DFT results

compound	space group	system	method	remark	result
Sn2GeSe6	-	free-standing 2D crystal	PBEsol+D3(BJ)	-	E_vac − E_CBM 5.39 eV
Nb2ZnAl3	R-3m	-	HSE06	-	atomic volume 15.4 Å³ per atom
trigonal TaNb6WC4	P3m1	-	PBEsol	-	atomic volume 13.6 Å³ per atom
hexagonal KAlO2	P63/mmc	-	GW (G0W0 from PBE)	-	calculated direct band gap 7.169 eV
Ti3Ru	Fm-3m	-	AM05	-	D(E) averaged from about 0.2 eV below to about 0.2 eV above EF 1.770 states/eV per atom; average band velocity magnitude at EF 3.098 10⁵ m/s; highest spin magnetic moment among all atomic sites 0.000 μ_B
monoclinic CoNi4Si10	C2/m	uniaxially strained by -2% along [001]	PET-OMat-S (machine-learned potential)	-	atomic volume 13.0 Å³ per atom
hexagonal PtMo2Se4Te2	P-6m2	-	r2SCAN+D3(BJ)	-	calculated VBM–CBM gap 0.00 eV
Ru2CoNi2Al3	R3m	-	LDA	doubtful: it includes the strain energy of another functional's geometry	E_f -0.44 eV/atom
trigonal InSnO3	P-31m	-	mTASK	-	calculated direct band gap 2.392 eV
Lu2NiIrAl4	Amm2	+3% biaxial strain in the (010) plane	LAK	-	D(E) averaged from about 0.2 eV below to about 0.2 eV above EF 0.445 states/eV per atom
orthorhombic CBr3F	Pnma	at 3 GPa	r2SCAN+D3(BJ)	doubtful	hole effective mass (harmonic mean over directions) 2.334 m₀
hexagonal BaPdP	P63/mmc	-	TM	-	atomic volume 23.8 Å³ per atom